Relaxed structures from a DFT study of an N vacancy near the interface of Si2N2O on Si(001)

They can include metastable forms and reference structures, such as a clean host or a free molecule. Learned potentials proposed many of the starting structures, and made any amorphous part.

A periodic cell (H8N49O25Si161, charge -1), relaxed in r2SCAN:
243
Lattice="11.5491 0 0 0 11.5491 0 -0.0578 0.2343 28.0609" pbc="T T T"
O 7.345 7.515 0.087
N 11.349 0.238 0.164
N 3.531 3.358 0.365
Si 9.541 3.93 0.745
Si 6.562 11.545 0.738
Si 5.866 7.705 0.804
Si 1.399 0.372 0.883
Si 5.12 3.734 0.944
Si 1.414 7.83 0.852
Si 9.726 0.114 0.982
Si 10.517 7.829 0.963
Si 2.106 4.049 1.148
Si 1.923 9.842 2.032
Si 9.653 5.902 2.072
Si 5.973 9.672 2.105
Si 5.848 1.861 2.155
Si 5.576 5.774 2.154
Si 9.781 9.683 2.239
Si 9.553 2.074 2.263
Si 1.949 6.03 2.33
Si 1.698 2.111 2.415
Si 7.651 5.846 3.416
Si 3.911 9.77 3.382
Si 3.825 1.932 3.499
Si 7.661 2.012 3.619
Si 11.505 5.803 3.581
Si 7.808 9.62 3.561
Si 0.114 9.757 3.607
Si 11.387 2.051 3.747
Si 3.834 5.955 3.681
Si 3.837 0.05 4.887
Si 3.843 3.904 4.865
Si 7.687 3.973 4.891
Si 7.697 7.711 4.909
Si 0.005 7.776 4.915
Si 3.876 7.908 4.92
Si 7.713 11.581 4.907
Si 11.528 0.077 5.007
Si 11.497 3.968 5.035
Si 5.755 3.945 6.244
Si 5.767 11.597 6.248
Si 1.936 0.064 6.296
Si 1.94 3.902 6.27
Si 9.56 3.952 6.326
Si 9.619 7.746 6.294
Si 1.936 7.784 6.279
Si 5.781 7.799 6.299
Si 9.593 11.587 6.326
Si 1.927 1.992 7.641
Si 5.762 1.999 7.586
Si 9.589 1.993 7.642
Si 1.945 5.824 7.622
Si 5.743 5.839 7.644
Si 9.6 5.839 7.695
Si 1.905 9.692 7.663
Si 5.768 9.714 7.665
Si 9.586 9.668 7.682
Si -0.018 1.982 8.982
Si 3.853 2.003 8.979
Si 7.658 1.977 8.978
Si 0.016 5.787 8.995
Si 3.829 5.805 9.024
Si 7.66 5.816 9.032
Si -0.016 9.673 9.025
Si 3.835 9.697 9.025
Si 7.665 9.701 9.05
Si 0.003 7.707 10.336
Si 3.823 7.74 10.348
Si 3.836 0.11 10.363
Si 7.663 0.101 10.393
Si -0.009 3.867 10.393
Si 3.82 3.874 10.409
Si 7.655 3.852 10.382
Si 7.654 7.748 10.365
Si -0.02 11.627 10.359
Si 1.909 0.133 11.721
Si 9.589 3.817 11.734
Si 1.91 7.735 11.713
Si 5.729 7.7 11.712
Si 9.615 7.707 11.66
Si 9.608 11.625 11.721
Si 5.732 0.104 11.761
Si 1.896 3.849 11.805
Si 5.742 3.83 11.775
Si 9.528 5.775 13.005
Si 9.63 9.648 12.973
Si 1.887 9.723 12.973
Si 5.702 9.659 12.983
Si 1.909 5.815 13.099
Si 5.753 5.763 13.086
Si 9.656 1.927 13.193
Si 1.88 1.952 13.27
Si 5.72 1.968 13.261
Si 7.663 9.541 14.225
Si 11.434 5.839 14.313
Si 3.777 9.657 14.328
Si -0.004 9.832 14.332
Si 7.73 1.9 14.544
Si 3.862 5.718 14.464
Si 7.664 5.736 14.463
Si 3.782 1.929 14.715
Si 11.517 1.97 14.721
Si 11.413 7.854 15.491
Si 3.771 7.721 15.646
Si 7.566 7.722 15.716
Si 7.676 11.346 15.652
Si 7.812 3.857 15.911
Si -0.011 4.101 15.871
Si 3.843 11.38 15.933
Si 3.792 3.945 16.073
Si -0.031 11.492 16.08
Si 1.736 7.637 16.821
Si 9.531 8.187 16.873
Si 5.612 8.143 17.038
Si 5.857 10.65 16.962
Si 5.877 3.611 17.212
Si 9.396 11.124 17.226
Si 9.721 4.385 17.338
Si 1.795 4.6 17.34
Si 1.945 10.836 17.292
N 1.603 9.125 17.645
N 1.653 6.26 17.925
N 9.112 9.56 18.042
O 9.231 0.983 18.09
N 6.05 2.138 18.252
H 10.017 3.326 18.329
Si 9.77 6.575 18.443
O 5.315 7.245 18.407
N 6.258 4.649 18.603
O 1.577 3.752 18.683
Si 6.083 0.463 18.814
N 2.226 10.982 19.026
N 8.27 7.139 19.107
Si 1.273 2.219 19.321
Si 1.587 9.418 19.329
Si 5.448 5.939 19.384
Si 6.525 3.223 19.517
Si 8.316 8.837 19.48
Si 8.785 1.481 19.559
Si 1.155 6.598 19.587
N 11.054 7.098 19.556
N 3.088 1.965 19.8
N 4.855 11.218 19.792
N 7.441 0.484 19.95
N 4.023 5.132 19.891
H 7.906 6.645 19.915
N 8.114 3.025 20.041
O 6.843 9.384 19.963
O 0.143 9.677 20.038
Si 3.274 0.275 20.059
N 2.186 8.003 20.171
Si 3.882 3.339 20.479
O 10.024 1.272 20.568
Si 10.884 8.414 20.68
O 5.474 3.022 20.75
N 1.324 5.481 20.818
O 6.208 6.438 20.801
Si 5.567 10.008 20.832
N 9.272 8.823 20.921
N 0.631 2.7 21.031
Si 3.007 5.495 21.203
N 4.744 8.603 21.443
Si 7.459 0.335 21.663
Si 10.732 2.224 21.689
Si 3.061 8.178 21.695
Si 8.264 3.272 21.759
N 2.988 3.888 21.799
Si 1.269 4.047 21.788
O 9.841 3.597 21.946
Si 5.911 7.437 22.08
O -0.021 8.118 22.136
N 6.029 11.09 22.126
H 7.388 4.361 22.178
Si 2.583 11.033 22.221
N 8.716 10.991 22.363
N 3.104 6.639 22.458
Si 8.715 9.304 22.463
N 7.966 1.761 22.571
N 7.207 8.447 22.706
N 2.462 9.378 22.723
O 1.155 11.63 22.691
N 10.717 1.48 23.271
H 6.016 2.524 23.262
O 3.646 11.512 23.346
Si 5.221 0.256 23.423
Si 9.131 0.732 23.439
N 5.184 1.974 23.407
N 0.851 4.407 23.49
N 5.408 6.398 23.453
H 6.833 8.756 23.605
Si 11.117 8.063 23.698
Si 0.816 1.156 23.855
Si 3.797 6.005 23.948
O 7.961 6.044 23.863
N 9.778 9.147 23.889
N 2.209 2.184 23.955
N 10.519 6.52 23.979
Si 3.895 2.606 24.279
N 3.558 4.334 24.38
Si 2.187 9.408 24.425
Si 11.344 5.169 24.511
Si 1.946 3.731 24.633
Si 6.539 5.986 24.611
N 0.957 8.195 24.711
Si 9.207 5.934 24.843
H 1.64 10.661 24.837
N 8.566 11.576 24.938
N 5.647 11.351 25.009
N 9.912 4.369 25.068
O 6.577 4.507 25.271
Si 9.26 10.043 25.269
H 5.265 10.462 25.314
O 0.594 0.756 25.43
N 3.238 6.783 25.401
O 3.493 9.322 25.488
O 6.444 7.165 25.745
Si 1.546 7.049 25.851
N 4.143 2.1 25.963
N 0.625 5.66 25.982
O 8.145 9.194 26.108
Si 5.459 1.038 26.158
N 6.904 2.001 26.197
N 1.679 3.35 26.315
O 8.893 6.663 26.265
O 10.478 10.491 26.268
Si 8.278 0.99 26.388
N 9.814 1.747 26.359
Si 11.014 0.49 26.527
Si 9.801 3.439 26.484
Si 3.585 8.054 26.529
Si 6.922 3.664 26.636
Si 7.711 7.726 26.594
Si 2.958 2.489 27.127
Si 0.821 4.483 27.277
N 2.034 7.834 27.321
N 8.415 3.911 27.405
O 5.398 0.248 27.591
O 5.824 4.266 27.617
O 4.743 8.192 27.629
H 10.032 8.195 27.62
N 10.839 3.965 27.737
O 2.391 1.077 27.765
N 8.15 0.298 28.028

A periodic cell (H8N49O25Si161, charge +1), relaxed in r2SCAN:
243
Lattice="11.5491 0 0 0 11.5491 0 -0.0578 0.2343 28.0609" pbc="T T T"
N 11.346 0.229 0.13
O 7.337 7.452 0.099
N 3.505 3.347 0.361
Si 9.493 3.883 0.715
Si 6.553 11.477 0.66
Si 5.868 7.652 0.843
Si 1.395 0.331 0.88
Si 5.109 3.704 0.922
Si 1.345 7.772 0.924
Si 9.721 0.09 0.959
Si 10.464 7.8 0.993
Si 2.072 4.021 1.144
Si 1.896 9.812 2.041
Si 5.818 1.809 2.097
Si 9.612 5.857 2.068
Si 5.966 9.651 2.096
Si 9.53 2.045 2.246
Si 5.565 5.727 2.167
Si 9.759 9.677 2.244
Si 1.671 2.08 2.408
Si 1.908 5.979 2.367
Si 7.63 5.823 3.43
Si 3.898 9.763 3.377
Si 3.808 1.917 3.48
Si 7.625 1.987 3.586
Si 11.459 5.777 3.598
Si 7.788 9.626 3.567
Si 0.089 9.753 3.617
Si 11.36 2.042 3.74
Si 3.816 5.931 3.686
Si 3.825 0.05 4.886
Si 3.828 3.885 4.866
Si 7.662 3.945 4.884
Si 7.68 7.709 4.906
Si 11.527 7.77 4.916
Si 3.862 7.901 4.913
Si 7.694 11.587 4.913
Si 11.506 0.08 5.015
Si 11.468 3.95 5.047
Si 5.738 3.946 6.247
Si 1.921 0.081 6.298
Si 5.753 0.07 6.259
Si 9.572 0.057 6.338
Si 1.921 3.904 6.269
Si 9.531 3.947 6.333
Si 1.918 7.794 6.271
Si 5.766 7.812 6.296
Si 9.598 7.759 6.298
Si 5.756 2.022 7.611
Si 1.931 5.837 7.613
Si 5.731 5.852 7.637
Si 1.914 2.009 7.653
Si 9.571 2.01 7.668
Si 9.579 5.851 7.691
Si 1.892 9.708 7.658
Si 5.757 9.733 7.665
Si 9.57 9.687 7.688
Si 3.84 2.04 8.995
Si 7.649 2.024 9.02
Si 11.521 2.018 8.999
Si 0.003 5.816 8.987
Si 3.816 5.832 9.015
Si 7.644 5.85 9.033
Si 3.823 9.728 9.022
Si 11.523 9.705 9.025
Si 7.651 9.736 9.059
Si -0.005 7.739 10.332
Si 3.817 7.769 10.335
Si 3.83 0.143 10.367
Si 7.654 0.136 10.413
Si 11.523 0.112 10.368
Si -0.013 3.916 10.405
Si 3.811 3.922 10.421
Si 7.654 3.921 10.422
Si 7.637 7.783 10.367
Si 9.607 0.128 11.736
Si 1.907 0.187 11.726
Si 5.71 7.744 11.714
Si 1.91 7.78 11.702
Si 9.604 7.752 11.652
Si 5.718 0.15 11.776
Si 1.887 3.921 11.822
Si 5.725 3.903 11.801
Si 9.605 3.916 11.776
Si 5.68 9.698 12.987
Si 9.615 9.682 12.966
Si 1.895 9.768 12.961
Si 5.74 5.838 13.127
Si 1.916 5.895 13.126
Si 9.565 5.883 13.075
Si 9.647 2.003 13.191
Si 1.884 2.019 13.268
Si 5.715 2.031 13.264
Si 7.646 9.565 14.211
Si 3.761 9.73 14.347
Si -0.004 9.86 14.298
Si 11.487 6.025 14.401
Si 7.724 1.957 14.544
Si 3.845 5.832 14.524
Si 7.666 5.792 14.489
Si 3.784 2.017 14.718
Si 11.513 2.068 14.7
Si 7.631 11.383 15.609
Si 3.771 7.842 15.733
Si 7.582 7.774 15.738
Si -0.025 8.033 15.687
Si 7.812 3.902 15.928
Si 0.004 4.22 15.855
Si 3.788 11.475 15.923
Si 11.424 11.53 15.965
Si 3.818 4.032 16.102
Si 9.54 8.252 16.907
Si 5.823 10.717 16.93
Si 1.855 7.904 17.1
Si 5.641 8.204 17.076
Si 9.339 11.133 17.174
Si 5.897 3.688 17.269
Si 9.742 4.43 17.329
Si 1.81 4.684 17.319
Si 1.822 11.153 17.273
O 9.231 1.04 17.98
N 1.711 6.341 18.05
N 1.885 9.504 18.031
N 9.085 9.605 18.081
N 6.083 2.214 18.327
H 10.08 3.377 18.313
Si 9.76 6.598 18.44
O 5.307 7.296 18.449
O 1.499 3.546 18.49
N 1.937 0.674 18.666
N 6.307 4.716 18.669
Si 6.132 0.509 18.77
N 8.245 7.144 19.084
Si 1.748 2.259 19.413
Si 5.502 6.016 19.446
Si 8.84 1.47 19.478
Si 8.273 8.837 19.485
Si 6.656 3.295 19.558
N 11.03 7.099 19.611
Si 3.325 0.428 19.744
Si 1.113 6.59 19.684
Si 1.583 9.492 19.704
N 4.801 11.198 19.687
N 7.494 0.482 19.897
H 7.928 6.659 19.919
N 3.398 2.119 19.96
N 8.259 3.021 20.019
N 4.101 5.194 20.038
O 6.791 9.384 19.957
O 0.044 9.723 20.134
O 10.155 1.15 20.377
N 2.095 7.99 20.366
Si 4.131 3.482 20.693
Si 10.815 8.396 20.735
O 2.364 10.748 20.673
N 1.32 5.356 20.808
Si 5.522 10.017 20.813
N 0.852 2.484 20.928
O 5.718 3.18 20.897
O 6.254 6.531 20.853
N 9.191 8.725 20.957
Si 2.98 5.521 21.282
N 4.686 8.64 21.52
Si 7.544 0.312 21.608
Si 10.908 1.975 21.553
Si 8.501 3.223 21.734
Si 1.328 3.919 21.793
O 10.121 3.391 21.85
N 3.044 3.919 21.893
Si 3.027 8.192 21.852
N 6.078 11.136 22.024
H 7.787 4.397 22.213
Si 5.876 7.465 22.15
O -0.043 8.142 22.183
N 8.76 10.919 22.308
Si 2.255 10.993 22.444
O 3.667 0.191 22.492
N 8.131 1.717 22.518
Si 8.669 9.245 22.497
N 3.01 6.642 22.561
N 7.135 8.484 22.782
N 2.432 9.382 22.948
N 10.924 1.148 23.085
Si 5.126 0.348 23.189
Si 9.22 0.615 23.396
N 5.208 2.053 23.383
H 6.111 2.506 23.435
N 0.805 4.199 23.456
N 5.356 6.381 23.479
Si 11.069 7.999 23.738
H 6.757 8.856 23.655
Si 0.995 0.954 23.828
O 7.928 6.037 23.857
N 10.514 6.426 23.913
N 9.727 9.066 23.916
N 2.305 2.089 23.954
Si 3.755 5.995 24.023
Si 3.948 2.647 24.332
Si 11.312 5.051 24.44
N 3.495 4.331 24.454
Si 6.512 5.945 24.618
Si 2.082 9.341 24.627
Si 1.909 3.626 24.668
Si 9.191 5.887 24.814
N 0.846 8.15 24.832
N 5.29 11.357 24.789
H 1.551 10.657 24.869
N 8.539 11.501 24.882
N 9.861 4.301 25.008
H 5.106 10.407 25.085
O 6.538 4.438 25.217
Si 9.235 9.984 25.291
O 0.607 0.74 25.408
N 3.198 6.808 25.433
O 3.343 9.343 25.704
O 6.435 7.094 25.774
N 0.651 5.512 25.889
Si 1.496 6.956 25.902
N 4.171 2.111 25.995
Si 5.415 0.955 26.066
N 6.875 1.913 26.102
O 8.115 9.153 26.134
O 8.911 6.633 26.234
O 10.482 10.467 26.228
Si 8.271 0.942 26.338
N 9.807 1.699 26.258
N 1.643 3.218 26.331
Si 9.76 3.388 26.441
Si 11.017 0.468 26.5
Si 6.874 3.581 26.588
Si 7.707 7.667 26.611
Si 3.508 8 26.651
Si 2.962 2.441 27.158
Si 0.792 4.386 27.262
N 8.369 3.829 27.356
N 1.962 7.691 27.398
O 5.466 11.619 27.435
O 5.793 4.206 27.573
H 10.016 8.174 27.637
N 10.785 3.932 27.69
O 4.708 8.117 27.69
O 2.437 1.009 27.785
N 8.158 0.272 27.979

A periodic cell (H8N49O25Si161, charge +1), relaxed in r2SCAN:
243
Lattice="11.5491 0 0 0 11.5491 0 -0.0578 0.2343 28.0609" pbc="T T T"
N 11.314 0.246 0.137
O 7.356 7.468 0.107
N 3.481 3.352 0.33
Si 6.502 11.453 0.587
Si 9.458 3.889 0.687
Si 1.371 0.343 0.874
Si 5.092 3.7 0.886
Si 5.893 7.632 0.872
Si 1.358 7.787 0.91
Si 9.684 0.099 0.961
Si 10.47 7.807 0.984
Si 2.057 4.031 1.13
Si 5.785 1.793 2.049
Si 1.888 9.825 2.038
Si 9.61 5.859 2.056
Si 5.954 9.654 2.082
Si 9.507 2.058 2.234
Si 5.581 5.703 2.169
Si 9.75 9.68 2.238
Si 1.658 2.092 2.4
Si 1.917 5.99 2.356
Si 7.64 5.815 3.436
Si 3.894 9.769 3.373
Si 3.8 1.922 3.469
Si 7.596 1.981 3.559
Si 11.464 5.78 3.586
Si 7.779 9.633 3.558
Si 0.082 9.763 3.613
Si 11.345 2.052 3.731
Si 3.826 5.93 3.68
Si 7.695 0.043 4.907
Si 3.832 0.057 4.882
Si 3.836 3.887 4.867
Si 7.662 3.933 4.881
Si 7.68 7.713 4.902
Si 11.53 7.774 4.91
Si 3.871 7.901 4.908
Si 11.508 0.09 5.011
Si 11.472 3.957 5.045
Si 1.928 0.086 6.294
Si 5.761 0.075 6.261
Si 9.577 0.063 6.338
Si 1.929 3.905 6.269
Si 5.748 3.949 6.255
Si 9.536 3.944 6.335
Si 1.927 7.796 6.267
Si 5.774 7.814 6.301
Si 9.603 7.762 6.296
Si 5.775 2.024 7.622
Si 1.949 5.84 7.615
Si 1.933 2.011 7.656
Si 9.589 2.01 7.677
Si 5.75 5.857 7.652
Si 9.591 5.853 7.696
Si 1.908 9.711 7.655
Si 5.773 9.737 7.671
Si 9.583 9.69 7.689
Si -0.006 2.018 9.006
Si 3.859 2.04 9.004
Si 7.672 2.024 9.037
Si 0.022 5.819 8.991
Si 3.833 5.837 9.026
Si -0.007 9.708 9.026
Si 3.84 9.731 9.027
Si 7.666 5.857 9.057
Si 7.67 9.738 9.069
Si 0.026 7.744 10.338
Si 3.841 7.776 10.349
Si 0.004 0.111 10.376
Si 3.855 0.144 10.378
Si 7.683 0.133 10.433
Si 0.018 3.918 10.412
Si 3.837 3.922 10.432
Si 7.688 3.921 10.444
Si 7.667 7.795 10.397
Si 1.936 0.185 11.742
Si 1.938 7.79 11.721
Si 5.731 7.755 11.741
Si 9.65 7.766 11.674
Si 5.744 0.145 11.793
Si 9.646 0.126 11.753
Si 1.917 3.92 11.838
Si 5.752 3.901 11.816
Si 9.649 3.916 11.796
Si 5.706 9.708 13.031
Si 9.69 9.693 13.004
Si 1.936 9.777 12.994
Si 5.767 5.837 13.143
Si 1.949 5.898 13.137
Si 9.614 5.889 13.089
Si 9.7 1.996 13.212
Si 1.918 2.014 13.288
Si 5.747 2.026 13.28
Si 7.704 9.564 14.212
Si -0.014 6.033 14.427
Si 3.783 9.745 14.411
Si 0.071 9.885 14.373
Si 7.768 1.959 14.546
Si 3.872 5.829 14.543
Si 7.706 5.793 14.488
Si 0.014 2.049 14.742
Si 3.816 2.006 14.741
Si 7.735 11.386 15.602
Si 7.649 7.772 15.738
Si 0.057 8.035 15.73
Si 3.814 7.831 15.765
Si 7.839 3.905 15.926
Si 0.025 4.21 15.861
Si 3.848 11.494 16.01
Si 3.821 4.019 16.112
Si 0.011 11.541 16.095
Si 9.607 8.241 16.915
Si 5.92 10.712 16.893
Si 5.71 8.212 17.066
Si 5.907 3.69 17.243
Si 1.925 7.88 17.172
Si 9.429 11.135 17.194
Si 9.765 4.423 17.334
Si 1.807 4.617 17.352
Si 1.967 11.12 17.506
O 9.278 1.028 18.017
N 1.724 6.283 18.074
N 2.01 9.449 18.139
N 9.15 9.599 18.075
N 6.113 2.214 18.3
H 10.105 3.361 18.305
O 1.463 3.406 18.466
Si 9.804 6.585 18.453
O 5.382 7.334 18.459
N 6.301 4.723 18.645
Si 6.192 0.503 18.716
N 2.028 0.511 19.064
N 8.296 7.148 19.092
Si 5.557 6.047 19.443
Si 8.866 1.48 19.501
Si 1.788 2.227 19.518
Si 6.679 3.305 19.522
Si 8.345 8.84 19.473
N 11.046 7.07 19.649
N 4.862 11.176 19.611
Si 1.125 6.554 19.7
Si 1.692 9.477 19.842
N 7.505 0.501 19.897
N 3.499 2.278 19.872
H 7.981 6.674 19.933
O 6.859 9.389 19.911
Si 3.559 0.594 20
N 8.272 3.039 19.991
N 4.136 5.281 20.061
O 0.086 9.685 20.068
O 10.161 1.185 20.437
N 2.131 7.884 20.403
Si 4.189 3.6 20.677
Si 10.858 8.406 20.735
Si 5.563 9.964 20.723
N 1.33 5.315 20.806
O 5.766 3.238 20.889
O 6.359 6.492 20.851
N 0.871 2.485 21.007
N 9.238 8.771 20.961
Si 2.976 5.551 21.283
N 4.757 8.562 21.41
Si 7.493 0.343 21.602
Si 10.874 2.062 21.602
Si 8.464 3.276 21.708
O 3.479 0.205 21.787
O 10.081 3.486 21.805
Si 1.371 3.922 21.825
Si 3.118 8.123 21.845
N 3.089 3.947 21.893
Si 2.214 10.625 21.942
N 6.008 11.122 21.965
Si 5.944 7.439 22.127
H 7.751 4.456 22.169
O 0.012 8.229 22.195
N 8.707 10.974 22.328
N 8.034 1.775 22.498
Si 8.693 9.292 22.491
N 3.016 6.614 22.598
O 1.089 11.412 22.748
N 7.161 8.508 22.76
Si 4.95 0.338 22.999
H 5.865 2.517 23.023
N 2.715 9.37 22.956
N 10.756 1.381 23.205
N 5.01 2.015 23.224
Si 9.126 0.703 23.414
N 0.806 4.256 23.456
N 5.377 6.372 23.463
H 6.749 8.904 23.606
Si 11.118 8.088 23.75
Si 0.815 1.039 23.858
N 2.199 2.084 23.925
O 7.945 6.077 23.86
N 10.543 6.515 23.936
N 9.745 9.13 23.913
Si 3.773 5.97 24.033
Si 3.852 2.619 24.289
Si 11.324 5.119 24.438
N 3.472 4.304 24.45
Si 6.526 5.943 24.608
Si 2.229 9.413 24.612
N 5.007 11.384 24.618
Si 1.87 3.642 24.671
Si 9.212 5.95 24.814
N 0.937 8.242 24.8
H 4.854 10.427 24.92
H 1.825 10.748 24.921
N 8.465 11.526 24.883
N 9.874 4.359 24.993
O 6.535 4.423 25.166
Si 9.183 10.013 25.282
O 0.557 0.674 25.417
N 3.226 6.77 25.452
O 3.481 9.29 25.701
O 6.424 7.056 25.796
N 4.112 2.094 25.945
N 0.656 5.569 25.891
Si 1.524 7.008 25.881
Si 5.343 0.929 25.966
N 6.809 1.897 26.05
O 8.052 9.159 26.089
N 9.768 1.718 26.25
O 8.916 6.67 26.241
Si 8.225 0.96 26.334
N 1.592 3.229 26.323
O 10.389 10.485 26.27
Si 9.739 3.413 26.407
Si 10.961 0.471 26.517
Si 6.837 3.568 26.541
Si 7.689 7.676 26.61
Si 3.558 7.96 26.662
Si 2.924 2.447 27.134
N 8.332 3.823 27.317
Si 0.765 4.424 27.254
O 5.47 11.543 27.303
N 1.986 7.725 27.386
O 5.754 4.199 27.523
H 10.018 8.194 27.63
N 10.753 3.965 27.664
O 4.725 8.057 27.731
O 2.406 1.017 27.768
N 8.12 0.288 27.968

A periodic cell (H8N49O25Si161, charge +1), relaxed in r2SCAN:
243
Lattice="11.5491 0 0 0 11.5491 0 -0.0578 0.2343 28.0609" pbc="T T T"
O 7.366 7.477 0.122
N 11.284 0.21 0.19
N 3.468 3.302 0.332
Si 6.484 11.412 0.606
Si 9.454 3.866 0.71
Si 1.35 0.311 0.901
Si 5.07 3.657 0.904
Si 5.901 7.596 0.898
Si 1.353 7.754 0.928
Si 9.654 0.063 0.998
Si 10.464 7.782 0.998
Si 2.051 3.997 1.131
Si 5.771 1.756 2.063
Si 9.605 5.836 2.07
Si 5.939 9.619 2.102
Si 1.877 9.794 2.052
Si 5.581 5.664 2.184
Si 9.489 2.033 2.251
Si 9.734 9.644 2.262
Si 1.646 2.068 2.411
Si 1.912 5.954 2.365
Si 7.635 5.785 3.448
Si 3.88 9.742 3.384
Si 3.786 1.898 3.476
Si 7.579 1.958 3.57
Si 11.46 5.754 3.593
Si 7.764 9.603 3.575
Si 0.072 9.735 3.624
Si 11.333 2.027 3.738
Si 3.82 5.907 3.686
Si 3.825 3.863 4.868
Si 7.652 3.907 4.89
Si 7.668 7.684 4.912
Si 11.522 7.747 4.915
Si 3.858 7.876 4.914
Si 3.82 11.583 4.886
Si 7.684 11.568 4.911
Si 11.499 0.067 5.015
Si 11.462 3.93 5.048
Si 1.918 0.069 6.294
Si 5.748 0.054 6.26
Si 1.918 3.884 6.269
Si 5.734 3.927 6.253
Si 9.527 3.919 6.333
Si 9.594 7.739 6.296
Si 1.915 7.775 6.271
Si 5.76 7.791 6.304
Si 9.567 11.591 6.335
Si 5.761 2.003 7.616
Si 1.935 5.819 7.614
Si 5.734 5.833 7.645
Si 1.922 1.992 7.656
Si 9.58 1.988 7.672
Si 9.581 5.828 7.686
Si 1.899 9.696 7.65
Si 5.762 9.717 7.666
Si 9.574 9.671 7.682
Si -0.018 2.001 9.003
Si 3.849 2.025 8.999
Si 7.66 2.005 9.022
Si 0.006 5.799 8.984
Si 3.821 5.817 9.019
Si 7.654 5.831 9.036
Si -0.017 9.7 9.015
Si 3.829 9.718 9.019
Si 7.662 9.721 9.057
Si 0.013 7.734 10.313
Si 3.832 7.761 10.331
Si -0.009 0.097 10.374
Si 3.846 0.129 10.37
Si 7.671 0.119 10.416
Si 0.001 3.901 10.407
Si 3.825 3.907 10.425
Si 7.673 3.901 10.424
Si 7.661 7.767 10.365
Si 9.638 7.758 11.642
Si 9.625 0.118 11.743
Si 1.927 0.173 11.732
Si 5.733 7.735 11.704
Si 1.923 7.771 11.69
Si 5.739 0.136 11.779
Si 1.903 3.905 11.825
Si 5.746 3.889 11.801
Si 9.624 3.898 11.78
Si 9.617 5.886 13.049
Si 5.717 9.682 12.988
Si 9.644 9.678 12.978
Si 1.923 9.75 12.96
Si 5.767 5.833 13.113
Si 1.942 5.889 13.113
Si 9.671 1.987 13.207
Si 1.911 2.005 13.277
Si 5.737 2.019 13.266
Si 7.676 9.585 14.233
Si 3.798 9.689 14.335
Si 0.032 9.852 14.305
Si 7.72 5.846 14.438
Si -0.024 5.991 14.403
Si 3.869 5.817 14.505
Si 7.742 1.97 14.553
Si -0.003 2.036 14.716
Si 3.813 1.998 14.727
Si 7.647 11.402 15.641
Si 3.803 7.806 15.735
Si 0.003 8.008 15.666
Si 7.608 7.789 15.756
Si 7.872 3.979 15.854
Si 0.064 4.184 15.868
Si 3.804 11.43 15.898
Si 11.478 11.501 16.003
Si 3.846 4.034 16.087
Si 9.581 8.281 16.904
Si 5.828 10.712 16.953
Si 1.868 7.845 17.077
Si 5.657 8.211 17.107
Si 5.971 3.852 17.175
Si 9.377 11.161 17.188
Si 9.781 4.434 17.297
Si 1.892 11.07 17.31
Si 1.853 4.588 17.372
O 9.316 1.045 18.022
N 1.734 6.287 18.037
N 1.912 9.391 18.028
N 6.259 2.384 18.129
N 9.132 9.627 18.1
H 10.075 3.402 18.307
Si 9.798 6.604 18.395
O 1.583 3.426 18.531
O 5.332 7.373 18.532
Si 6.078 0.735 18.635
N 6.353 4.837 18.613
N 2.213 0.606 18.652
N 8.341 7.173 19.13
Si 3.884 0.519 19.376
Si 8.823 1.488 19.49
Si 1.866 2.13 19.494
Si 6.721 3.39 19.452
Si 5.537 6.052 19.486
Si 8.292 8.871 19.476
N 11.123 7.11 19.604
Si 2.477 9.458 19.645
Si 1.25 6.591 19.68
N 7.413 0.551 19.823
N 4.002 10.313 19.839
H 7.948 6.655 19.91
N 3.506 2.105 20.006
N 8.29 3.071 19.965
O 6.797 9.368 19.97
N 4.159 5.212 20.09
N 2.335 7.867 20.364
O 10.078 1.138 20.47
Si 4.195 3.475 20.707
O 1.56 10.356 20.707
O 5.802 3.208 20.803
N 1.337 5.341 20.799
Si 5.378 9.784 20.776
O 6.399 6.446 20.88
Si 10.702 8.025 20.91
N 0.829 2.437 20.957
N 9.265 8.807 20.977
Si 2.996 5.487 21.301
Si 7.354 0.336 21.529
Si 10.837 2.038 21.597
N 4.784 8.4 21.626
Si 8.421 3.262 21.694
O 10.044 3.466 21.806
Si 1.343 3.883 21.779
N 5.829 11.148 21.784
N 3.054 3.88 21.876
Si 3.124 8.035 21.962
H 7.728 4.452 22.158
Si 5.982 7.317 22.218
O 0.043 8.152 22.213
Si 2.12 10.679 22.2
N 8.554 10.963 22.312
O 3.366 11.683 22.347
N 7.945 1.759 22.459
Si 8.659 9.304 22.528
N 2.982 6.512 22.655
N 7.209 8.409 22.817
Si 4.852 0.278 23.012
N 2.591 9.26 22.999
O 0.9 11.264 23.024
N 10.672 1.385 23.216
N 4.98 1.98 23.22
H 5.916 2.368 23.305
Si 9.035 0.698 23.381
N 0.783 4.247 23.427
N 5.379 6.258 23.513
H 6.83 8.748 23.704
Si 11.121 8.086 23.821
Si 0.713 1.036 23.938
N 2.115 2.059 23.939
O 7.932 6.014 23.906
N 10.52 6.512 23.945
N 9.773 9.166 23.902
Si 3.762 5.882 24.072
Si 3.796 2.536 24.281
Si 11.313 5.099 24.427
N 3.446 4.231 24.462
N 5.181 11.322 24.624
Si 1.833 3.616 24.665
Si 6.52 5.857 24.665
Si 2.244 9.377 24.68
Si 9.207 5.922 24.849
N 0.917 8.224 24.876
H 5.106 10.355 24.915
N 8.453 11.523 24.886
N 9.873 4.338 25.011
H 1.888 10.718 25.046
O 6.535 4.343 25.203
Si 9.172 10.018 25.287
O 0.523 0.684 25.502
N 3.22 6.699 25.486
O 3.523 9.213 25.724
O 6.426 6.989 25.838
N 4.074 1.996 25.936
N 0.642 5.533 25.886
Si 1.522 6.961 25.912
Si 5.345 0.865 25.974
O 8.037 9.12 26.044
N 6.792 1.86 26.102
N 9.739 1.699 26.303
N 1.579 3.203 26.33
O 8.928 6.656 26.269
O 10.352 10.468 26.309
Si 8.206 0.93 26.358
Si 9.726 3.395 26.43
Si 10.923 0.454 26.578
Si 6.829 3.52 26.591
Si 7.687 7.653 26.624
Si 3.568 7.892 26.688
Si 2.904 2.393 27.13
N 8.324 3.814 27.346
Si 0.756 4.392 27.258
O 5.448 11.501 27.334
N 1.991 7.674 27.414
O 5.739 4.171 27.549
H 10.012 8.183 27.646
N 10.744 3.947 27.682
O 2.371 0.979 27.785
O 4.727 7.987 27.764
N 8.103 0.239 27.989
